## cyclo-[C(C(CH)(CH2))CCHC(CH3)CHCH] on Ru(10-15)
RPBE//rev-vdW-DF2 results
remark: the same calculation in rev-vdW-DF2 missed its lab check
formation energy w.r.t. CH4(g) + H2(g): 11.04 eV

## incoming H atom adsorbed on Mo(110) with 1.7 C6H6 per nm² already on the surface, slab cell with a surface area of 1.75 nm²
RPBE//rev-vdW-DF2 results
remark: the same calculation in rev-vdW-DF2 missed its lab check on clean surfaces
formation energy w.r.t. H2 gas: -0.50 eV

## molecular N2 at an interstitial site in a-InGaZnO4, relative to N2 gas with EF at the conduction band minimum, for a void-adjacent site whose q = 0 configuration is molecular N2 with neither N metal-bound
r2SCAN meta-GGA results
remark: a learned potential made the glass; not checked against measurements; without dispersion; one site in one model
formation energy in charge state 0: -0.01 eV

## incoming H atom adsorbed on Rh(111) with 3.0 PF3 per nm² already on the surface, slab cell with a surface area of 1.01 nm²
rev-vdW-DF2 results
remark: this method missed its lab check on clean surfaces
formation energy w.r.t. H2 gas: -0.51 eV
change in adsorption energy relative to the clean surface (positive = weaker binding): 0.01 eV

## ring-C6 adsorbed on Ir(211), ring-C6: a ring of bare carbon atoms
optB88-vdW//rev-vdW-DF2 results
remark: the same calculation in rev-vdW-DF2 missed its lab check
formation energy w.r.t. CH4(g) + H2(g): 10.81 eV

## Ti(N(CH3)2)2Cl adsorbed on Si-terminated C54-TiSi2(111)
rev-vdW-DF2 results
remark: this method missed its lab check; some starts fell apart, so it may be short-lived
energy of formation from Ti(s), CH4(g), NH3(g), HCl(g) and H2(g): -0.20 eV

## AlH on the (110) surface of tungsten
r2SCAN+rVV10//rev-vdW-DF2 results
remark: the same calculation in rev-vdW-DF2 missed its lab check
E_f relative to Al(s) and H2(g): -1.10 eV

## Ti(HCl)(NH2)Cl on the mixed nitrogen/titanium-terminated TiN (100) surface
optB88-vdW//rev-vdW-DF2 results
remark: the same calculation in rev-vdW-DF2 missed its lab check
formation energy (reference phases: Ti(s), HCl(g), NH3(g), H2(g)): -3.42 eV

## AlFI adsorbed on Al-terminated γ-TiAl(110)
optB88-vdW//rev-vdW-DF2 results
remark: the same calculation in rev-vdW-DF2 missed its lab check
formation energy (reference phases: Al(s), HF(g), HI(g), H2(g)): -3.99 eV

## N on O's site in amorphous In-Ga oxide (In:Ga = 3:1), at an O site originally bonded to Ga at 1.95 Å, In at 2.14 Å, In at 2.26 Å, In at 2.45 Å, Fermi level at the conduction band minimum, against ½N2 and ½O2
HSE06 hybrid DFT results
remark: a learned potential made the glass; not checked against measurements, and a related check on crystals missed; one site in one model
formation energy in charge state +1: 5.54 eV
formation energy in charge state -1: 4.24 eV